B substitution for Si at the Si-terminated CoSi2(111) ∥ N-terminated wurtzite AlN(000-1) CSL interface, most favorable segregation site, 1 solute per 1.10 nm², supercell with 9:13 surface cells, rotation angle 13.9°, in-plane strains in AlN of 0.7% and 0.7%
functional: r2SCAN
remark: an idealized interface, with no sites tried inside the AlN
r_min(B–N) measured from the solute: 1.42 Å
r_min(B–Co) measured from the solute: 1.81 Å
net Bader charge of the B solute: 0.53 e
Voronoi volume VV of solute B: 11.9 Å^3